First-principles data

Sc6O in P-31m, No. 162, -3.6% biaxial strain in the (0001) plane, other dimensions held by SevenNet-l3i5 (machine-learned potential) => strain-induced change in total energy 44.31 meV/atom, direction-averaged in-plane stress σ_ip (positive for tension) -8.674 GPa
Sc5Ge3 in P63/mcm, -1.5% biaxial strain in the (0001) plane by HSE06 => strain-induced change in total energy 7.408 meV/atom, direction-averaged in-plane stress σ_ip (positive for tension) -4.060 GPa
BiZnMgSbN4 in Pc, No. 7, +1% biaxial strain in the (001) plane by PET-OMat-S (machine-learned potential) => strain-induced change in total energy 0.500 meV/atom, direction-averaged in-plane stress σ_ip (positive for tension) 0.511 GPa
PbO2 in I4_1/amd, No. 141, +2% biaxial strain in the (100) plane by HSE06 => strain-induced change in total energy 7.980 meV/atom, direction-averaged in-plane stress σ_ip (positive for tension) 3.864 GPa